Calculated properties

| formula | space group | case | theory | remark | result |
|---|---|---|---|---|---|
| CaAg2Ga2 | P4/nmm | (100) surface, 4.3 Å film | GGA-PBEsol | doubtful | DOS near EF (about ±0.2 eV) 0.667 states/eV per atom |
| yttrium silver selenide (Y2AgSe) | Cmcm | (001) face, t_film = 8.3 Å | HSE | - | DOS near EF (about ±0.2 eV) 0.537 states/eV per atom |
| tantalum cobalt boride (TaCo2B4) | Immm | - | optB86b-vdW | - | DOS near EF (about ±0.2 eV) 0.289 states/eV per atom |
| intermetallic Nb3Ni2(110) | I4/mmm | t_film = 4.5 Å | OFR2 | - | DOS near EF (about ±0.2 eV) 1.239 states/eV per atom |
| intermetallic Pt5Ag6 | - | (100)-oriented slab, thickness ≈ 9 Å, indexed as {211} in the underlying cubic cell, Pd substituted for the outermost Pt | OFR2 | - | DOS near EF (about ±0.2 eV) 0.543 states/eV per atom |
| intermetallic Mg2Au3Cu(010) | Cmmm | t_film = 20.2 Å | GGA-PBEsol | - | DOS near EF (about ±0.2 eV) 0.282 states/eV per atom |
| lanthanum copper nickel germanide (LaCuNiGe2) | P4/nmm | (100) face, t_film = 6.3 Å | r²SCAN+rVV10 | - | DOS near EF (about ±0.2 eV) 0.698 states/eV per atom |
| intermetallic SrIr2In2(100) | P4/nmm | t_film = 6.7 Å | HSEsol | - | DOS near EF (about ±0.2 eV) 0.422 states/eV per atom |
| intermetallic MgPtCuIn | F-43m | - | GGA-PBEsol | - | DOS near EF (about ±0.2 eV) 0.293 states/eV per atom; mean magnitude of the group velocity on the Fermi surface 11.30 10⁵ m/s; G_VRH 29.63 GPa; Young's modulus (Voigt–Reuss–Hill average) 82.28 GPa; c11 131.4 GPa; c12 118.9 GPa |
| strontium magnesium iridium oxide (SrMgIrO6) | P312 | - | GGA-PBEsol | - | DOS near EF (about ±0.2 eV) 0.593 states/eV per atom; G_VRH 33.73 GPa; Young's modulus (Voigt–Reuss–Hill average) 89.11 GPa; c11 149.7 GPa; c12 78.52 GPa; c13 57.48 GPa |
| intermetallic Mg5MnPt6(001) | Immm | t_film = 6.2 Å | r²SCAN | doubtful | DOS near EF (about ±0.2 eV) 0.438 states/eV per atom |
| B11 TiAg | P4/nmm | (101) surface, 13.5 Å film | HSE | doubtful | DOS near EF (about ±0.2 eV) 0.424 states/eV per atom |
| Ca3AgGa3Sn2 | P-62m | (10-10) surface, 6.3 Å film | GGA-PBEsol | doubtful | DOS near EF (about ±0.2 eV) 0.762 states/eV per atom |
| intermetallic BaY4In5(110) | P4/mmm | t_film = 10.7 Å | WC | - | DOS near EF (about ±0.2 eV) 0.765 states/eV per atom |
| BaCuZn2 | R-3m | - | HSE | - | DOS near EF (about ±0.2 eV) 0.528 states/eV per atom; mean magnitude of the group velocity on the Fermi surface 6.063 10⁵ m/s |
| intermetallic Ti4Mo3(010) | Cm | t_film = 7.9 Å | DFT-LDA | - | DOS near EF (about ±0.2 eV) 1.237 states/eV per atom |
| Zr2BTe | P63/mmc | (11-20) surface, 9.0 Å film | r²SCAN | - | DOS near EF (about ±0.2 eV) 0.350 states/eV per atom |
| tantalum niobium tungsten silicide (TaNbWSi6) | Fmm2 | - | r²SCAN+D3(BJ)-ATM+SOC | - | DOS near EF (about ±0.2 eV) 0.243 states/eV per atom |
| intermetallic YScCu(110) | I4mm | t_film = 9.4 Å | SOGGA | - | DOS near EF (about ±0.2 eV) 1.253 states/eV per atom |
| CaInAs | P4/nmm | - | r²SCAN | - | DOS near EF (about ±0.2 eV) 0.276 states/eV per atom |
| intermetallic Ni3Cu(11-20) | R-3m | t_film = 3.7 Å | BEEF-vdW | - | DOS near EF (about ±0.2 eV) 1.300 states/eV per atom; spin polarization around the Fermi energy -70.16 %; largest single-site spin moment (m_max) 0.768 μB |
| intermetallic Nb5W3(110) | P4/mmm | t_film = 9.1 Å | HSE | - | DOS near EF (about ±0.2 eV) 0.758 states/eV per atom |
| intermetallic TiNbMo4Ru2(11-20) | R-3m | t_film = 8.8 Å | HSE | - | DOS near EF (about ±0.2 eV) 0.640 states/eV per atom |
| BaCaAg2Zn2 | P-3m1 | (11-20) surface, 4.7 Å film | HSEsol+SOC | doubtful | DOS near EF (about ±0.2 eV) 0.681 states/eV per atom |